DFT (PBEsol) predicts that monoclinic NiAl$_5$ in C2/m, monoclinic (under biaxial strain of +4.5% in the (001) plane, other dimensions fixed) has a computed energy gap of 0.00 eV.
r2SCAN meta-GGA gives theta-Al2Cu in I4/mcm a lattice parameter a of 5.987 Å, a cell parameter along the c axis of 4.813 Å, a calculated density of 4.524 g/cc and an average nearest-neighbor distance of 2.504 Å. Experiment gives it a = 6.07, c = 4.87 Å (θ (tetragonal), precipitate in Al alloy matrix) and a density of 4.36 g/cm³ (θ).